Compound, Case, Functional, Remark, Vertical level above valence band of orthorhombic HfO2 (charge +1 to +2) [eV], Relaxation energy after the vertical transition (charge +1 to +2) [eV], Mass-weighted displacement ΔQ between the charge states (+2/+1) [amu^½ Å]
O vacancy near the interface of orthorhombic HfO2(100) on amorphous SiO2, "a-SiO2 side, 0.6 Å from interface 1, local coordination 1 Hf + 1 Si", DFT-HSE06, one site in one model; a metastable level; this method missed its lab check; includes rebonding, 0.75, 3.38, 13.9